Simulation summary

1. Sc₅IrZn₄ (P4/mmm, #123): r2SCAN meta-GGA volume 18.1 Å³/atom
2. Ga₃HfCl₇ (Cm, #8): r²SCAN+rVV10 shifted to the HSE06 gap long-wavelength refractive index 2.07, electronic part of the relative permittivity (εel) 4.28, index of refraction n for 589 nm light 2.16, Δn(λ → ∞) 0.086, birefringence at 589 nm 0.114, Vd 15
3. Cu3Si (C2/m): r2SCAN meta-GGA R at λ = 450 nm 64 %, R at λ = 550 nm 63 %, R at λ = 633 nm 64 %, R at λ = 650 nm 64 %
4. K2MgZn2Se4 (C2/m): r²SCAN+rVV10 mean K Bader volume 21.2 Å3, mean Mg Bader volume 6.4 Å3, mean Zn Bader volume 13.8 Å3, mean Se Bader volume 36.2 Å3
5. YPd₉Zn₂ (P4/mmm, #123): r2SCAN meta-GGA mean Y Bader volume 13.0 Å3, mean Pd Bader volume 16.6 Å3, mean Zn Bader volume 11.3 Å3
6. Ca₂PtZn₇ (P4̄m2, #115): r2SCAN meta-GGA Ca 3d partial density of states at the Fermi level per eV per Ca atom 0.59, Pt 5d partial density of states at the Fermi level per eV per Pt atom 0.25, Zn 3d partial density of states at the Fermi level per eV per Zn atom 0.007
7. Sr₂LaF₈ (Immm, #71): r2SCAN meta-GGA Sr-site Vzz -0.36 ×10²¹ V/m², Sr quadrupolar asymmetry parameter ηQ 0.59, Sr NQCC (absolute value) 2.66 MHz, maximum strontium nuclear quadrupole resonance (NQR) frequency 0.431 MHz, La-site Vzz 17.0 ×10²¹ V/m², La quadrupolar asymmetry parameter ηQ 0.29
8. MoPdPt (Pmmm, #47): r2SCAN meta-GGA N(EF) with SOC 0.62 per eV per atom
9. Na₃Ga(PO₄)₂ (P1̄, #2): HSE06 hybrid DFT calculated band gap 6.21 eV
10. Ti₂Te (C2/m, #12): r2SCAN meta-GGA Ti 3d partial density of states at the Fermi level per eV per Ti atom 0.83, Te 5s partial density of states at the Fermi level per eV per Te atom 0.007, Te 5p partial density of states at the Fermi level per eV per Te atom 0.082
11. ZrCo₂Ga₃ (P6/mmm, #191): r2SCAN meta-GGA volume 14.3 Å³/atom
12. Fe5Rh (C2/m): r2SCAN meta-GGA DOS at EF 0.44 per eV per atom
13. EuCo₃O₆ (C2/m, #12): r²SCAN+U ΔHf -1.72 eV/atom
14. TlDyP₂Se₆ (P2₁, #4): r²SCAN+rVV10 elastic stiffness constant C11 60.9 GPa, elastic stiffness constant C12 21.4 GPa, elastic stiffness constant C13 19.0 GPa, elastic stiffness constant C22 49.5 GPa, elastic stiffness constant C23 22.6 GPa, elastic stiffness constant C33 37.3 GPa
15. Sb₁₀Se₃ (R3̄m, #166): r²SCAN+rVV10 dNN(Sb–Se) 2.84 angstrom, minimum Sb–Sb interatomic distance 2.89 angstrom
16. Ba₆In₂NF (Fm3̄m, #225): r²SCAN+rVV10 position of the reflectivity dip 420 nm, minimum reflectance of the dip 28 %